DFT results

Cu(110) surface carrying 1.4 adsorbed nitrogen atoms per nm², with no termination before adsorption, removal of one surface atom as Cu(g), 0.72 nm² cell by r²SCAN+rVV10 (remark: not checked against measurements; an upper bound) -> energy cost of removal at the easiest site found, with any ligands abstracted from the surface 4.61 eV
Al(110) surface carrying 4.4 adsorbed iodine atoms per nm², with no termination before adsorption, removal of one surface atom as AlI(g), 0.90 nm² cell by RPBE//r²SCAN+rVV10 (remark: not checked against measurements; an upper bound) -> energy cost of removal at the easiest site found, with any ligands abstracted from the surface 1.81 eV
Si(100)-(2×1) with one OH and one H on each dimer, all OH on the same side of the dimer row, after replacing 2.5 OH per nm² by F, removal of one surface atom as SiF(g), 1.18 nm² cell by RPBE//r²SCAN+rVV10 (remark: not checked against measurements; an upper bound) -> energy cost of removal at the easiest site found, with any ligands abstracted from the surface 5.25 eV
AlN(0001) surface precovered with 3/4 ML NH₂ and 1/4 ML NH₃ atop Al, with 6.0 HF per nm² then adsorbed, removal of one surface atom as AlF3(g), 1.00 nm² cell by HSE06//r²SCAN+rVV10 (remark: not checked against measurements; an upper bound; the polar slab has an unscreened field) -> energy cost of removal at the easiest site found, with any ligands abstracted from the surface 7.55 eV